First-principles data

At the DFT-r2SCAN level, Ru replacing Al in B2 RhAl (12.5% Ru) (remark: doubtful) shows a net spin moment of the cell of 3.75 μB. At the HSE06+D3(BJ) level, S substituting for Se (next to 1 In) in YInSe3 (space group R3m) (1 in 21) shows a calculated widest gap near the Fermi level of 1.528 eV and a calculated gap between filled and empty levels of 1.528 eV. At the DFT-HSE06 level, Cl substituting for Br in a sheet of CaOBr (1 in 8) (remark: doubtful) shows an electron affinity of 3.32 eV. At the DFT-r2SCAN level, a neutral vacant Pd site (site 4 of 5) in chromium palladium telluride (CrPd₁₄Te) (space group P4/mmm, No. 123) (32-atom cell) shows a density of states within about 0.4 eV of the Fermi level of 1.134 states/eV per atom, a spin polarisation near the Fermi level of 22.55 % and a largest spin moment on one atom of 3.521 μB. At the DFT-r2SCAN level, a Cs₂MnF₂Cl₄(1 0 0) slab (space group I4/mmm, No. 139) (6.9 Å film) shows an ionization energy of 6.92 eV. At the r2SCAN+D3(BJ) level, Sn replacing Nb (site 2 of 5) in titanium niobium aluminum carbide (TiNb₅Al₂C₄) (space group P3m1, No. 156) (1 in 20) shows a substitution energy of 4.13 eV. According to rVV10, hafnium titanium vanadium selenide (HfTi₂VSe₈) (space group P2/m, No. 10) has a formation energy of -1.00 eV/atom. According to DFT-r2SCAN, Sn substituting for As (site 2 of 3) in Ga6As5Sb (space group Pmm2) (1 in 20) has a lattice constant a of 4.061 Å, a lattice constant b of 12.21 Å, a lattice constant c of 5.790 Å, a mean distance from the doped site to its 4 nearest neighbours of 2.566 Å and a change in volume per atom of 1.027 %. At the DFT-r2SCAN level, the Ir-Rh-Co-Cu compound IrRhCoCu (space group P3m1, No. 156) (remark: without LO-TO splitting) shows a highest zone-center phonon frequency of 297 cm-1. At the DFT-PBEsol level, the (101̄0) face of barium rhodium antimonide (BaRh₂Sb) (space group R3̄m, No. 166) (3.9 Å film) (remark: doubtful: the average over energy may be far from the value at the Fermi level itself, and can even change the other way) shows a density of states within about 0.2 eV of the Fermi level of 0.509 states/eV per atom. According to DFT-r2SCAN, ZrMnZn3Cu (space group R3m) has a density of states within about 0.4 eV of the Fermi level of 0.568 states/eV per atom, a spin polarisation near the Fermi level of -76.41 %, a shear modulus (Hill average) of 56.97 GPa, a Young's modulus (Hill average) of 146.3 GPa, a highest zone-centre vibration of the computed cell of 313.7 cm⁻¹ and a largest spin moment on one atom of 3.613 μB. At the DFT (LDA) level, neutral antisite Se on the S sublattice in Al₂S₂Se (space group I4₁md, No. 109) (40-atom cell, from the pure elements) (remark: doubtful: it includes the strain energy of another functional's geometry) shows a formation energy of 0.59 eV. According to HISS, neutral antisite Si on the Ge sublattice in YIr₆Ge₃Si (space group P6̄m2, No. 187) (33-atom cell) has a density of states within about 0.4 eV of the Fermi level of 0.208 states/eV per atom. According to DFT-PBEsol, a GaAl₄AsSb₄(1 0 0) slab (space group Imm2, No. 44) (6.4 Å film) has a surface energy of 0.66 J/m2. At the DFT-r2SCAN level, a La₃Fe₂B₂N₃(1 0 0) slab (space group I4/mmm, No. 139) (5.5 Å film) shows a mean distance to the nearest neighbour of 1.975 Å, a distance between the film's outermost nuclei of 3.757 Å and a shortest distance between two atoms of 1.365 Å. At the DFT (LDA) level, the (1 0 0) face of lanthanum ruthenium germanide (LaRu₂Ge₂) (space group I4/mmm, No. 139) (6.4 Å film) shows a density of states within about 0.2 eV of the Fermi level of 0.797 states/eV per atom. According to DFT-r2SCAN, Mg₂SnSiP₄ (space group I4̄, No. 82) (remark: doubtful) has a mean electron effective mass of 0.48 m_e. At the DFT-r2SCAN level, B19′ TiPd shows a formation energy of -0.55 eV/atom. According to r2SCAN+rVV10, the Mg-Zr-Ta compound Mg₅Zr₃Ta (space group Imm2, No. 44) has a density of states within about 0.4 eV of the Fermi level of 0.651 states/eV per atom. At the DFT-HSE06 level, the (010) surface of Ta4CN (space group C2/m) (7.7 Å film) shows a work function of 3.55 eV. At the r2SCAN+D3(BJ)-ATM+SOC level, ZrTaAlC (space group Imm2) (remark: doubtful: it includes the strain energy of another functional's geometry) shows a formation energy of -0.71 eV/atom. At the HSEsol level, a neutral vacant Al site (next to 6 Al, 6 Ni and 2 Pt) in Pt-Ni-Al compound PtNi₃Al₄ (space group I4/mmm, No. 139) (32-atom cell) shows a density of states within about 0.4 eV of the Fermi level of 0.314 states/eV per atom. At the MS-PBEl level, hafnium titanium vanadium silicide (HfTi₂VSi₈) (space group P1, No. 1) shows a density of states within about 0.4 eV of the Fermi level of 0.361 states/eV per atom. At the DFT-HSE06 level, Pb substituting for Zn in chalcopyrite ZnSiP2 (space group I-42d) (1 in 8) (remark: doubtful) shows a calculated widest gap near the Fermi level of 0.499 eV and a net spin moment of the cell of 0.000 μB. Experimentally, undoped ZnSiP2 (chalcopyrite, I-42d) has a band gap of 2.07 eV. According to DFT-r2SCAN, the (0 1 0) face of copper vanadium oxide (CuVO₃) (space group Cm, No. 8) (6.3 Å film) has a calculated smallest direct gap of 0.395 eV. According to TM, lanthanum rhodium palladium silicide (LaRhPdSi₂) (space group I4̄m2, No. 119) has a density of states within about 0.4 eV of the Fermi level of 0.725 states/eV per atom. According to TM, Na replacing Si in zircon-type ZrSiO₄ (1 in 6) (remark: doubtful: the moment doesn't fit the electron count, so bands are partly filled on this k-mesh) has a net spin moment of the cell of 2.343 μB and a largest spin moment on one atom of 0.733 μB. According to SevenNet-0 (machine-learned potential), the Fe-Co-Ni compound Fe₃Co₃Ni (space group Fmm2, No. 42) has a volume of 10.2 Å³/atom. According to DFT-r2SCAN, Mg2AuAg (space group Fm-3m) has a density of states within about 0.2 eV of the Fermi level of 0.259 states/eV per atom and a mean Fermi velocity of 13.16 10⁵ m/s. At the DFT-r2SCAN level, Ag replacing Pd in Au-Pd-Sn compound Au₂PdSn (space group I4̄m2, No. 119) (1 in 8) (remark: doubtful) shows a density of states within about 0.4 eV of the Fermi level of 0.413 states/eV per atom. According to DFT-r2SCAN, Br replacing Se (site 1 of 2) in MgAg₂SiSSe₃ (space group Cm, No. 8) (1 in 12) has a net spin moment of the cell of 1 μB and a largest spin moment on one atom of 0.260 μB. According to DFT-HSE06, Au replacing Ag in Mg-La-Ag compound MgLaAg₂ (space group P6₃/mmc, No. 194) (1 in 16) (remark: doubtful: it includes the strain energy of another functional's geometry) has a substitution energy of -1.00 eV.